First-principles data

Task: estimate the transition-state theory on RPBE//r2SCAN+rVV10 result for the etch step (*N)2(*NH)SiF + COF2(g) → (*N)2SiF2 + *NH(COF) (COF2 breaking the Si-N back bond (to *NH)) on β-Si₃N₄(0001) surface with 6.0 NH₂ and 6.0 NH groups per nm² (surface area of 1.50 nm² per cell) (remark: r2SCAN+rVV10 missed its lab check on barriers).
Answer: log10 of the gas-surface reaction rate per open site in s⁻¹ at 1 Torr and 25 °C, gas phase as the initial state -57.6, log10 of the gas-surface reaction rate per open site in s⁻¹ at 1 Torr and 250 °C, gas phase as the initial state -32.9 and log10 of the gas-surface reaction rate per open site in s⁻¹ at 1 Torr and 600 °C, gas phase as the initial state -19.7

Q: What does transition-state theory on RPBE//r2SCAN+rVV10 give for the etch step (*Si)2(*SiF)GeF + HF(g) → (*Si)2GeF2 + *SiHF (HF breaking the Ge-Si dimer bond) on Si₀.₅Ge₀.₅(100)-(2×1), with one F on each dimer atom (reactant-state bonds at one Ge centre: r(Ge–F) = 1.74 Å, r(Ge–Si) = 2.40/2.41/2.46 Å, cell area = 1.22 nm²) (remark: r2SCAN+rVV10 missed its lab check on barriers; one random arrangement of the alloy)?
A: The log10 of the gas-surface reaction rate per open site in s⁻¹ at 1 Torr and 25 °C, gas phase as the initial state is -21.1, the log10 of the gas-surface reaction rate per open site in s⁻¹ at 1 Torr and 250 °C, gas phase as the initial state is -10.7 and the log10 of the gas-surface reaction rate per open site in s⁻¹ at 1 Torr and 600 °C, gas phase as the initial state is -5.1.